DFT results

transition-state theory on rev-vdW-DF2//r2SCAN+rVV10 run on bare ruthenium(0001), (1-ethyl-1,4-cyclohexadiene)(ethylbenzene)ruthenium adsorbed on a full inhibitor layer of bis(dimethylamino)dimethylsilane (bound by SiMe2(NMe2)2 → SiC6H17N2* + ½ H2; 1.9 per nm²), less one molecule per cell,, at a gas pressure of 10 Pa, in a 1.57 nm² simulation cell (remark: not checked against measurements; with estimated vibrations) finished: log10 of the equilibrium fractional coverage of the molecular (non-dissociated) precursor state at 250 °C, ignoring its reactions = -0.9
BEEF-vdW on rev-vdW-DF2 geometries run on α-cristobalite SiO2(101) (4.9 single silanols/nm²), ordered monolayer of the silanetriol C11H26O3Si (O-H* + R-Si(OH)3 → O-Si(OH)2R* + H2O, R = undecyl), areal density 4.9 nm⁻², 2-molecule supercell (remark: this kind of calculation missed its lab check; such changes were mostly too negative; the silanes aren't cross-linked) finished: change in work function after coating, taken as the vacuum-level step with band bending neglected = -0.12 eV
RPBE//rev-vdW-DF2 run on surface step CH3CO* + O* → CH2CO* + OH* on the (0001) face of cobalt (remark: not checked against measurements) finished: reaction energy at infinite separation of the adsorbed species = 0.59 eV
rev-vdW-DF2 run on In in place of one Mo atom in the top plane of the Mo(100) surface (remark: this method missed its lab check on pure metals) finished: ΔE_sub (In from InH3(g) − 3/2 H2(g), Mo to Mo(s)) = -3.75 eV, energy of segregation from the corresponding site 4.6 Å deep to this site (negative if favorable) = -3.03 eV
r2SCAN+rVV10 run on Mn_Hf in free-standing monolayer 1T-HfS2 (remark: not checked against measurements) finished: formation energy when neutral (from α-Mn and hcp Hf) = 3.45 eV
LAK on r2SCAN geometries run on amorphous ternary oxide containing indium and zinc in a mole ratio of 1 to 2, Zn atom (neighbours O at 1.89, 1.96 and 1.99 Å; H at 1.76 Å; nearest metal Zn at 2.86 Å; 1.76 Å from the defect) at an O vacancy holding one H (charge +1; as H on metal; the missing O was bonded to 1 In and 2 Zn; nearest metals Zn at 1.9 Å, In at 2.0 Å, Zn at 2.0 Å, In at 3.2 Å and Zn at 3.3 Å) (remark: such values missed their lab check; a learned potential made the glass) finished: ⁶⁷Zn quadrupolar coupling constant C_Q = 17.7 MHz, asymmetry parameter η of the electric field gradient tensor = 0.41
PBE0-D3(BJ)//ωB97X-D3(BJ) run on gaseous IrF3Cl⁻, triplet, anion of: chlorotrifluoroiridium (remark: the singlet is spin-contaminated, so the true gap is probably about twice this) finished: ΔE(triplet → singlet) excluding zero-point energy = 0.36 eV
transition-state theory on ωB97M-V//r2SCAN+rVV10 run on amorphous Si3N4 with 4.3 NH2 and 4.3 NH per 100 Å² of surface, reaction N-H* + Mo(cht)(CO)3 → N-Mo(CO)3(cht·H)* (Mo(cht)(CO)3 = tricarbonyl(cycloheptatriene)molybdenum), at a gas pressure of 10 Pa, in a 1.16 nm² simulation cell (remark: r2SCAN+rVV10 missed its lab check on sticking probabilities; a higher saddle may lie on the way; a lower path may exist; its edge-sharing tetrahedra may be unusually reactive; one patch of a glass that a learned potential made; the slab has a lower form; with estimated vibrations) finished: log10 of the rate constant from the adsorbed state in s⁻¹ at 250 °C = -6.0
r2SCAN+rVV10 run on polar orthorhombic ZrO2 whose cation sites are 6.25% Ga and 6.25% Sc, with 3.12% of the O sites vacant to compensate, σ = 0, one Zr28Ga2Sc2O62 SQS supercell, coherent polarization reversal with polar/spacer layer exchange (remark: the polar phase is strongly distorted) finished: saddle-point volume per cation site = 33.77 Å³, calculated bandgap (at the transition state) = 3.5 eV
r2SCAN molecular dynamics run on (2×1)-reconstructed silicon (100) surface with one hydrogen atom bonded to each dimer atom, recoil ejection of SiH from the surface, kick 25° from the outward normal at a random open azimuth to the group SiH as a whole, which has 3 Si-Si bonds to the surface and whose Si lies 1.39 Å below the highest atom, 1.18 nm² cell at 0 K, one trajectory after a recoil of 9.44 eV finished: outward normal displacement Δz of SiH at 124.85 fs = 3.51 Å, outward normal displacement Δz of SiH at 175.49 fs = 4.00 Å, outward normal displacement Δz of SiH at 232.69 fs = 4.51 Å
GGA-PBEsol run on (Zn, Hf)-codoped w-AlN with Zn on 8.33% and Hf on 8.33% of cation sites, (0001) film, εxx = εyy = 0%, single SQS cell (Al40Zn4Hf4N48) (remark: not checked against measurements) finished: piezoelectrically stiffened longitudinal sound velocity along the c axis = 8.72 km s⁻¹
ωB97M-V/SMD//B3LYP-D4 run on aqueous-phase scission of the silicon–tin bond in SiH3-SnH3 (a molecular model for SiGeSn) by the F⁻ ion, 3 added explicit waters, c(etchant) = 1 mol/L, along the associative path (remark: this method missed its lab check) finished: Δ‡G at 25 °C (greatest increase from the reactants or any preceding local minimum) = 61.8 kJ mol⁻¹, log10(k_Eyring/s⁻¹) per bond at 25 °C with 1 mol/L etchant = 2.0, log10 k_Eyring (second order, per bond, k in L mol⁻¹ s⁻¹, dilute limit, 25 °C) = 2.0